With LC-ωPBE-D3(BJ)/SMD//B3LYP-D4, we obtain for the aqueous cleavage of the Si-N bond of Si(CH3)(OH)2-NHSiH3 (a cluster model of SiCN) by OH⁻ (3 further explicit waters, etchant at 1 mol/L, associative path) (remark: this method missed its lab check) a G_rel of the reactant complex (RC) at 25 °C, with the infinitely separated reactants set to zero of 14.2 kJ/mol, a first transition-state free energy referenced to the reactants at infinite separation (silicon–oxygen bond formation, 25 °C) of 59.2 kJ/mol, a relative Gibbs energy of the intermediate adduct (25 °C, separated reactants taken as zero) of 44.3 kJ/mol, a ΔG‡ of the second TS (Si–N scission with H transfer, 25 °C) measured from the separated reactants of 71.9 kJ/mol and a Gibbs free energy of the product complex relative to the separated reactants at 25 °C of -29.6 kJ/mol.

With harmonic transition-state theory on r2SCAN+rVV10//rev-vdW-DF2, we obtain for the Rh(CH₂CHCH₂)(CO)₂* + O* → Rh(CH₂CHCH)(CO)₂* + OH* step on the (211) surface of Rh (remark: the same calculation in rev-vdW-DF2 missed its lab check on barriers; the slab's lower magnetic state isn't used) a base-10 logarithm of the per-site forward rate constant in s⁻¹ at 200 °C and unit coverages of -2.0, a base-10 logarithm of the per-site forward rate constant in s⁻¹ at 300 °C and unit coverages of 0.7, a base-10 logarithm of the per-site forward rate constant in s⁻¹ at 400 °C and unit coverages of 2.6 and a log₁₀(k_−1/s⁻¹), reverse step, per site with θ = 1 for each reacting adsorbate, T = 300 °C of -1.4.

Calculations on the gas-phase reaction TeCl(NEtMe) → TeCl + NEtMe with CCSD(T)//PBE0-D3(BJ) (remark: not checked against measurements; spin-orbit coupling is treated only roughly) yield a bond dissociation energy at 298 K (as an enthalpy) of 199.7 kJ/mol.

With DFT (PBEsol), we obtain for the band of the scissor of NH2 bonded to Si (2 modes per cell) at the reacting site before the step N-H* + SiMe2(NMe2)2 → N-SiMe(NMe2)2* + CH4 on β-Si3N4(0001) with 6.0 NH2 and 6.0 NH per nm² (1.5 nm² cell) (remark: such values missed their lab check in r2SCAN+rVV10) an intensity-weighted mean harmonic frequency of 1442 cm-1.

Calculations on AlB2-type magnesium diboride (space group P6/mmm, hexagonal) (geometry optimized at the r²SCAN level) with HSE06 + Boltzmann transport with a constant mean free path (remark: the same calculation in r2SCAN missed its lab check) yield an apparent carrier concentration from the magnitude of the mean Hall coefficient at 295 K of 5.71 ×10²² cm⁻³ and a Hall mobility at 295 K divided by the mean free path in nm of 1.12 cm2/V·s.

Calculations on a cobalt-for-cadmium substitution (Co_Cd) in cadmoselite (cadmium selenide) with r2SCAN+rVV10 yield a Bader charge of the Co atom in charge state +1 of 0.90 e and a Bader charge of the Co atom in charge state 0 of 0.85 e.

Calculations on an O atom (bonded to 1 In and 2 Ga at 1.81 to 2.32 Å) in amorphous ternary oxide containing indium and gallium in a mole ratio of 1 to 1 (quenched structure 2, no defects) with HSE06 on r2SCAN geometries (remark: such values missed their lab check; a learned potential made the glass) yield a ¹⁷O quadrupole coupling constant (C_Q) of -3.97 MHz.

Calculations on HCl adsorbed on hydroxylated monoclinic HfO₂(1̄11), with 2.3 terminal OH, 2.3 bridging OH and 2.3 H₂O per nm² (coverage 0.76 per nm², reacted: split into Cl (on Hf) and H (on O), 1 Cl-H bond opened) with RPBE-D3//r2SCAN+rVV10 (remark: not checked against measurements; other products may be lower) yield an energy of reactive adsorption from the gas phase, negative for exothermic adsorption of -1.44 eV.

With RPBE//rev-vdW-DF2, we obtain for the reaction Al(CH3CH(CH2)CH3)3(g) + Co(CH2CHCH2)(CO)3(g) → CoAl(s) + 3 CH3C(CH2)CH3(g) + 3/2 C2H2(g) + 3 CO(g) + 5/2 H2(g) (remark: this method missed its lab check, putting depositions too far uphill) a ΔE_rxn (electronic) of 5.60 eV, a Gibbs free energy change at 200 °C for gaseous reactants and products each at 1 bar of -0.77 eV, a Gibbs free energy change at 300 °C for gaseous reactants and products each at 1 bar of -1.90 eV and a Gibbs free energy change at 400 °C for gaseous reactants and products each at 1 bar of -3.04 eV.

Calculations on a copper-for-silicon substitution (Cu_Si) in 4H-silicon carbide (4H polytype, charge +1, spin 1, on the hexagonal site of Si, about C1 symmetry) with DD-PBE0 on HSE06 geometries yield a N↑ − N↓ summed over all C atoms of 1.44 electrons, a N↑ − N↓ summed over all Cu atoms of 0.42 electrons and a N↑ − N↓ summed over all Si atoms of 0.14 electrons.

With r2SCAN meta-GGA, we obtain for O_i in a-In-Zn-O (In:Zn = 1:2) (peroxide configuration when the defect charge is 0, one O coordinated to In at 2.23 and 2.32 Å, the other to In at 2.19, 2.29 and 2.41 Å) (remark: a learned potential made the glass; not checked against measurements, and a related check on crystals missed; a single hole may be bound too weakly; one site in one model) an effective correlation energy U_eff of -0.26 eV.

Calculations on the NH₃* + I* → NH₂* + HI* step on the (111) surface of Cu with optB88-vdW//rev-vdW-DF2 (remark: not checked against measurements) yield a ΔE_r (each adsorbed species calculated separately) of 2.11 eV.